First-principles data

Within HSE06, GaAl3Sr2S4Se4 in Pm (remark: doubtful: it includes the strain energy of another functional's geometry) is found to have an E_mix (ref. SrGa2S2Se2 and SrAl2S2Se2, both Cccm) of 0.523 meV/atom.